r2SCAN+rVV10 predicts that a Si atom (bonded to 3 Cl and Si, and to O of the surface) of intact adsorbed Si2Cl6 on clean MgO(100) slab (0.71 nm⁻² coverage) (remark: a bond of the surface opens) has a shortest bond length Si-Cl of 2.13 Å, a longest bond length Si-Cl of 2.27 Å, a bond length Si-Si of 2.40 Å, a bond length Si-O (to the surface) of 1.65 Å and a height above the adsorbate-free surface's top heavy atom of 2.2 Å.